Computed values

DFT (r2SCAN) predicts that magnesiochromite (MgCr2O4) has a calculated density of 4.42 g/cm3, an energy relative to competing phases of -48 meV/atom and a cohesive energy Ec of 5.50 eV per atom. Experiment gives it a density of 4.39 g/cm³ (293 K).
the RPA on a second structure type (on r²SCAN's orbitals) predicts that half-Heusler ScPdSb [F-43m] has a relative energy ΔE of the PbFCl structure type (RPA) of 117 meV/atom and an absolute RPA energy difference relative to the PbFCl-type structure of 117 meV/atom.